{"formula": "PdGe2Te4", "sg": "R-3m", "xc": "r2SCAN+rVV10", "density of states at the Fermi level [per eV per atom]": 0.43}
{"formula": "SbSe2O6", "sg": "R3", "xc": "r2SCAN+rVV10", "density of states at the Fermi level [per eV per atom]": 0.24}